BiTaSe4 (space group Cm, monoclinic), 2D sheet, 1L
functional: PBE+D3(BJ)
E_form: -0.30 eV atom⁻¹

NbSiC2 (space group P63mc, hexagonal), neutral V_C (4-fold site), cell size N_atoms = 32
functional: LDA
electronic density of states near the Fermi level (within about 0.4 eV): 0.341 states/eV per atom

hafnium germanate (HfGeO4) (space group P2/c, monoclinic)
functional: PBE+U
remark: doubtful
directionally averaged hole effective mass (harmonic mean): 2.622 m_e

cristobalite-type boron arsenate
functional: HSE06@PBE
calculated largest energy gap near the Fermi level: 6.307 eV
calculated E_LUMO − E_HOMO: 6.307 eV

HfTi2Ni3Sn3 (space group Imm2, orthorhombic)
functional: PBEsol
mean atomic volume: 17.5 Å³ per atom

LaFeSi, thin (100)-oriented layer, ~8 Å thick, indexed on the ordered crystal's axes, outermost La replaced by Y
functional: PBEsol
total magnetic moment per atom: 0.37 μB/atom

BaAl4 (space group I4/mmm, tetragonal), (100)-oriented surface, slab thickness = 6.8 Å
functional: PBEsol
⟨dNN⟩: 2.851 Å
slab thickness between the outermost nuclei: 4.808 Å
minimum interatomic distance: 2.665 Å

LaCuNCl (space group R3m), (11-20) surface, 8.0 Å film
functional: PBE
electron affinity χ: 1.83 eV

carbon (C) (space group Fmmm, orthorhombic), neutral H_i, 48-atom simulation cell, with respect to the elemental phases
functional: vdW-DF2
remark: doubtful: it includes the strain energy of another functional's geometry
E_f: 2.62 eV

SrCaF4 (space group P4/mmm, tetragonal), (101)-oriented surface, slab thickness = 6.5 Å
functional: PBEsol
⟨dNN⟩: 2.367 Å
slab thickness between the outermost nuclei: 4.858 Å
minimum interatomic distance: 2.327 Å

Li2AuGa (space group F-43m, cubic), (110)-oriented surface, slab thickness = 4.4 Å
functional: PBEsol
remark: doubtful
workfunction: 3.17 eV

calcium cyanamide (CaCN2) (space group R-3m, rhombohedral), (11-20)-oriented surface, slab thickness = 3.7 Å
functional: PBE
surface energy γ: 0.49 J m⁻²

Pb3CdSe2Te2 (space group R3m), Sb substituting for Se (next to 6 Pb), 25% Sb
functional: PBEsol
cell length a: 4.343 Å
lattice constant c: 43.07 Å
average nearest-neighbor distance at the 6-coordinate dopant site: 3.106 Å
relative change in mean atomic volume: 0.820 %

Al4As3Sb (space group Pmm2), Te substituting for Sb, 1 in 4
functional: r²SCAN
substitution energy: 0.56 eV

AuIn2AgSn (space group Amm2, orthorhombic)
functional: PBE+D3
remark: doubtful
electronic density of states near the Fermi level (within about 0.4 eV): 0.376 states/eV per atom

WMo2AlN4 (space group Cm, monoclinic), (010)-oriented surface, slab thickness = 7.7 Å
functional: PBE
⟨dNN⟩: 1.924 Å
slab thickness between the outermost nuclei: 6.426 Å
minimum interatomic distance: 1.804 Å

NbMoReS6 (space group Cm, monoclinic), 2D sheet, 3 layers thick
functional: PET-MAD-S 1.6+D3(BJ) (machine-learned potential)
cleaving energy: 0.50 J m⁻²

HfZrC2 (space group R-3m, rhombohedral)
functional: PBE+rVV10L
electronic density of states near the Fermi level (within about 0.4 eV): 0.153 states/eV per atom

Al2InGaN2As2 (space group Cmm2, orthorhombic)
functional: PBE
electronic density of states near the Fermi level (within about 0.4 eV): 0.233 states/eV per atom

SnGeS4, neutral S vacancy in a sheet, 24-atom cell
functional: PBE
remark: doubtful
E_vac − E_VBM: 5.83 eV

alpha-Ga2O3 (space group R-3c), (0001) surface, 9.0 Å film
functional: PBEsol
E_vac − E_VBM: 6.97 eV

TaRe2 (space group I4/mmm)
functional: PBEsol
electronic density of states near the Fermi level (within about 0.2 eV): 0.670 states/eV per atom
avg. Fermi velocity vF: 6.389 10⁵ m/s

cesium tin(IV) iodide double perovskite
functional: PBE
E_form: -1.07 eV atom⁻¹

C11b NbSi2 (space group I4/mmm), (100) surface, 6.6 Å film
functional: PBE
surface energy γ: 2.23 J m⁻²

Ga2AlPAs2 (space group P3m1, trigonal)
functional: LDA
electron effective mass m*: 0.07 m_e

MgLiSn (space group F-43m), (110) surface, 11.2 Å film
functional: LDA
remark: doubtful: it includes the strain energy of another functional's geometry
surface energy γ: 0.45 J m⁻²

chalcopyrite magnesium germanium phosphide, (110)-oriented surface, slab thickness = 4.1 Å
functional: SevenNet-0 (machine-learned potential)
surface energy γ: 0.54 J m⁻²

BaSr2Ti3O9 (space group P-3m1, trigonal), vanadium substitutional on Ti (site 2 of 2), 1/6 substitution
functional: PBE
remark: doubtful: the moment doesn't fit the electron count, so bands are partly filled on this k-mesh
total spin magnetic moment of the cell: 0.500 Bohr magnetons
maximum spin magnetic moment on a single atom: 0.504 Bohr magnetons

cobalt aluminide (CoAl) (space group C2/m, monoclinic)
functional: PBEsol
minimum interatomic distance: 2.449 Å

LiNbO3-type zinc metastannate, Sb_Sn, 1/8 substitution
functional: r²SCAN
cell length a: 5.287 Å
lattice constant c: 14.07 Å
average nearest-neighbor distance at the 6-coordinate dopant site: 2.035 Å
relative change in mean atomic volume: 0.988 %

CdHgZnTe3 (space group Imm2, orthorhombic)
functional: HSE06@PBE
calculated VBM–CBM gap: 0.84 eV

CsCl-type IrAl, Cd_Al, 1/16 substitution
functional: PBE
electronic density of states near the Fermi level (within about 0.4 eV): 0.198 states/eV per atom